First-principles data

At the binary-encounter-Bethe (BEB) theory on Hartree-Fock orbitals with an ωB97M-V threshold level, gaseous Nb(NtBu)(NEt2)3 (name: (tert-butylimido)tris(diethylamido)niobium (TBTDEN)) (remark: not checked against measurements; Hartree-Fock's electronic state may differ from DFT's) shows a total electron-impact ionization cross section at 8 eV of 0.186 Å², a total electron-impact ionization cross section at 10 eV of 0.869 Å², a total electron-impact ionization cross section at 12 eV of 2.29 Å², a total electron-impact ionization cross section at 15 eV of 6.54 Å², a total electron-impact ionization cross section at 20 eV of 18.3 Å² and a total electron-impact ionization cross section at 30 eV of 36.3 Å².
According to PBE0-D3(BJ), the gas-phase reaction TeH(NEtMe) → TeH(NHMe) + C2H4 (remark: not checked against measurements) has an activation enthalpy at 298 K (one step) of 251.3 kJ/mol and an activation entropy at 298 K and 1 bar (one step) of 3 J/(mol K).
According to rev-vdW-DF2, Mo(CH2CCH2)(ads) on Mo(111) (remark: this method missed its lab check) has a formation energy (against Mo(s), CH4(g) and H2(g)) of 2.03 eV.
According to PBEsol (partly with r2SCAN force constants) + T-matrix and Boltzmann transport, Mg substituting for Al (MgAl) in zinc-blende aluminum arsenide (net charge -1 per defect, number density 1 x 10^20/cm^3, scattering by free charge carriers excluded) (remark: the same calculation in r2SCAN missed its lab check on dopants that give free carriers; the defect's scattering is probably a little low) has a mean phonon-defect scattering rate (0.5 THz) of 0.013 ns⁻¹, a mean phonon-defect scattering rate (1 THz) of 0.25 ns⁻¹, a mean phonon-defect scattering rate (1.5 THz) of 2.3 ns⁻¹, a mean phonon-defect scattering rate (2 THz) of 43 ns⁻¹, a mean phonon-defect scattering rate (3 THz) of 40 ns⁻¹ and a mean phonon-defect scattering rate (4 THz) of 31 ns⁻¹.
According to rev-vdW-DF2//r2SCAN+rVV10, the reaction Mg* + F* + H2(g) → MgH* + HF(g) at a top Mg atom (originally bonded to 5 F) on MgF2 (110) (cell area 1.58 nm²) (remark: not checked against measurements; a state may be metastable) has a reaction energy of the ligand's uptake of 2.42 eV.
At the HSE06 level, P substituting for O (PO) in alpha-quartz silica (charge 0, spin 1/2, about C1 symmetry, nucleus: O with 2 Si at 1.61 Å, 3.13 Å from the atom with the most spin) shows a net p spin on the atom (in its PAW sphere) of 0.016 electrons.
According to HSE06, the Al–H complex (Al_{Hf}–H_{i}) in monoclinic hafnium oxide [P21/c, monoclinic] (charge +1, spin 1/2, about C1 symmetry, nucleus: O with 3 Hf at 2.13 to 2.20 Å, with the most spin) (remark: a lower, rearranged state exists) has a principal ¹⁷O hyperfine value (smallest in size) of 64.4 MHz, a principal ¹⁷O hyperfine value (middle in size) of 65.1 MHz, a principal ¹⁷O hyperfine value (largest in size) of -285 MHz and a core-polarization part of the isotropic ¹⁷O hyperfine coupling of 99.9 MHz.
According to ωB97M-V//PBE0-D3(BJ), the gas-phase reaction Zn(iPr)2 + H2O → Zn(iPr)(OH) + C3H8 (remark: not checked against measurements; the barrier from the reactants' complex may be much higher) has an activation enthalpy at 298 K (one step, from separated reactants) of 75.0 kJ/mol, a Gibbs energy of activation at 298 K and 1 bar (one step, from separated reactants) of 119 kJ/mol, a Gibbs energy of activation at 500 K and 1 bar (one step, from separated reactants) of 150 kJ/mol and a Gibbs energy of activation at 700 K and 1 bar (one step, from separated reactants) of 181 kJ/mol.
According to HSE06, a Zn atom (bonded to 4 O at 1.86 to 2.17 Å; 4.3 Å from the defect's centre; 1.3 Å into the amorphous InGaZnO4 from the interface) at an O vacancy with added H (charge +3; 1.2 Å into the amorphous InGaZnO4 from the interface) in a stack of a-SiO2/a-InGaZnO4 stack (remark: one small model of the interface; includes a wider rearrangement of the stack; atoms move off their sites; the passivant doesn't stay bonded at the defect) has an intrinsic-atomic-orbital (IAO) charge of Zn (ground state) of 1.53 e.
At the HSE06 on r2SCAN+rVV10 geometries level, Hf-substituted α-PbO2-type TiO2 (3 Hf_Ti per 8 f.u.) (stress-free P1 structure, one SQS configuration) (remark: not checked against measurements; the α-PbO2-type cell's phonons weren't tested) shows a calculated band gap of 4.55 eV.
At the r2SCAN with semicore states level, an O atom (bonded to 1 In and 2 Ga at 1.84 to 2.08 Å) in amorphous In-Ga-Zn-O (In:Ga:Zn = 1:2:1) (sample 3, generated by quenching, no defect introduced) (remark: such values missed their lab check; a learned potential made the glass) shows a quadrupole coupling C_Q of ¹⁷O of 6.65 MHz.
At the rev-vdW-DF2 level, the reaction Ru(chd)(CO)3* + O* → Ru(CO)3* + cyclo[CH(O)CH2CH2CHCHCH]* on Ru(0001) precovered with 5.0 O per nm² (1.59 nm² cell, chd: 1,3-cyclohexadiene) (remark: this method missed its lab check on clean surfaces' barriers; the layer rearranges into a higher form than its reference, and a lower one may exist; only an estimate, as no saddle converged; the clean surface's cell may differ in width; the clean surface's value is doubtful) shows an energy of the transition state less that on the clean surface, both relative to the gas of 1.45 eV.
At the r²SCAN level, an O atom (bonded to 1 In, 2 Ga and 1 Zn; 2.86 Å from the defect) at an O vacancy holding one H (charge +1; as H on metal; the missing O was bonded to 3 In; nearest metals In at 2.1 Å, In at 2.1 Å, In at 2.2 Å, Zn at 2.9 Å and Ga at 3.4 Å) in amorphous InGaZnO4 generated with a cooling rate of 3 K/ps (remark: not checked against measurements; a learned potential made the glass; without the cell's charged background, about 0.2 eV higher per unit of positive charge; with the core hole its sign may differ) shows an initial-state O 1s binding-energy shift (relative to its element's mean in the defect-free film) of 0.38 eV and an initial-state O 1s binding-energy shift (relative to the same atom without the defect) of 0.30 eV.
According to r2SCAN-D4//ωB97X-D3(BJ), dissociative electron attachment to gas-phase AsHF yielding F⁻ and AsH (remark: not checked against measurements) has a thermochemical threshold energy at 0 K of 0.95 eV.
At the PBEsol (partly with r2SCAN force constants) + T-matrix and Boltzmann transport level, Fe substituting for Ga (FeGa) in β-gallium oxide [C2/m, monoclinic] (octahedral Ga site, neutral, 5 unpaired electrons, 1e20 defects/cm³, axes b < c < a) (remark: the same calculation in r2SCAN missed its lab check; leaves out scattering by the defect's spin or reorientation; the change in the bonds probably reaches beyond the atoms calculated) shows a lattice thermal conductivity at 300 K (along a) of 12.6 W/(m K), a lattice thermal conductivity at 300 K (along b) of 21.2 W/(m K) and a lattice thermal conductivity at 300 K (perpendicular to a and b) of 16.6 W/(m K).
At the TASK on r2SCAN+rVV10 geometries level, a short-circuited Mo(110)/Hf0.5Zr0.5O2(001)/Mo(110) capacitor with a polar Pca2_1 film (8 cation planes thick, ordered alloy, bcc Mo strained to fit the film, abrupt single-domain model, polarization counted from cubic fluorite, with 1/2 O removed and 1/2 F added for each outermost cation at its top interface, polarized away from the top interface) (remark: the same calculation in HSE06 missed its lab check) shows an electron barrier (interface that the polarization points away from) of 1.85 eV, an electron barrier (interface that the polarization points toward) of 1.75 eV, a hole barrier (interface that the polarization points away from) of 3.49 eV and a hole barrier (interface that the polarization points toward) of 3.59 eV.
According to LC-ωPBE-D3(BJ)/SMD//B3LYP-D4, the attack of NH3(aq) that breaks the Si–N bond of Si(NH2)3-N(SiH3)2 (a cluster representing silicon nitride) (associative attack at 1 molar etchant, with 3 more water molecules included explicitly) (remark: this method missed its lab check) has a Gibbs energy of the reactant complex relative to the separated reactants (25 °C) of 19.9 kJ/mol, a Gibbs energy of the first transition state relative to the separated reactants (Si-O forms and H transfer, 25 °C) of 89.2 kJ/mol, a Gibbs energy of the first intermediate relative to the separated reactants (adduct, 25 °C) of 3.6 kJ/mol, a Gibbs energy of the second intermediate relative to the separated reactants (adduct, 25 °C) of 63.9 kJ/mol, a Gibbs energy of the third transition state relative to the separated reactants (Si-N breaks and H transfer, 25 °C) of 118.8 kJ/mol and a Gibbs energy of the product complex relative to the separated reactants (25 °C) of 26.2 kJ/mol.
According to optB88-vdW//r2SCAN+rVV10, the reaction Si-H* + HfCpCl3 → Si-HfCl3* + CpH (HfCpCl3 = trichloro(cyclopentadienyl)hafnium) on Si(100)-(2×1), with one H on each dimer atom (1.18 nm² cell) (remark: not checked against measurements) has a reaction energy (from the separated reactants to the adsorbed products) of 0.80 eV, a reaction energy (from the separated reactants to the separated products) of 1.26 eV and a desorption energy of the gaseous product of 0.47 eV.
At the LC-ωPBE-D3(BJ)/SMD//B3LYP-D4 level, the aqueous cleavage of the Si-O bond of Si(OPO(OH)2)(OSiH3)2-OSiH3 (a cluster model of SiO2) by water (3 further explicit waters, in pure water, associative path) (remark: this method missed its lab check) shows a Gibbs energy of the fourth transition state relative to the separated reactants (Si-O breaks, 25 °C) of 43.0 kJ/mol and a Gibbs energy of the product complex relative to the separated reactants (25 °C) of -5.2 kJ/mol.
At the HSE06 on r2SCAN geometries level, an interstitial Ca atom in normal-density a-SiO2 generated by bond switching (ensemble mean over amorphous models, lowest-energy site in each) (remark: not checked against measurements; the glass is a bond-switching model) shows a transition level above valence band (+2/0) of 4.70 eV.
According to LDA, polar orthorhombic (Pca21) Hf0.5Zr0.5O2 with N on 1.56% of the anion sites and F on 1.56% of the anion sites (fully relaxed, single Hf16Zr16O62NF SQS) (remark: not checked against measurements) has a Hill bulk modulus of 233 GPa and a Hill shear modulus of 114 GPa.
According to CCSD(T) with measured sublimation enthalpies and rev-vdW-DF2's formation energy of the solid, the reaction 6 Pt(CH2CHCH2)2(g) + 5 SiH3N(CH3)2(g) → Pt6Si5(s) + 12 CH3CHCH2(g) + 4 HN(CH3)2(g) + CH3NCH2(g) has a reaction enthalpy at 298 K of -17.66 eV.
According to r2SCAN-D4//ωB97X-D3(BJ), gaseous NiCl2(thf) (name: dichloro(tetrahydrofuran)nickel) (remark: not checked against measurements) has a vertical ionization energy of 9.15 eV, a vertical electron affinity of 1.70 eV, an adiabatic electron affinity of 1.85 eV and an anion vertical detachment energy of 2.21 eV.
At the RPBE-D3//r2SCAN+rVV10 level, NH3 on the OH/H-terminated Si0.5Ge0.5(100) surface (OH on each dimer's Si, H on its Ge, on alternate sides of the row) (adsorbed without dissociation, 0.82/nm²) (remark: not checked against measurements; one random arrangement of the alloy) shows an adsorption energy (negative if bound) of -0.64 eV.